DFT results

Formula, Space group, Functional, Shear modulus μ [GPa], Elastic modulus (E) [GPa]
triclinic Mg3Hf5O13, P1, r²SCAN, 78, 201
tetragonal Nb4WSi3, I4/mcm, r²SCAN, 120, 305
tetragonal Cu2PoO4, I41/a, r2SCAN+U, 64, 172
cubic Na3SrTa4O12, Im-3, r²SCAN, 109, 263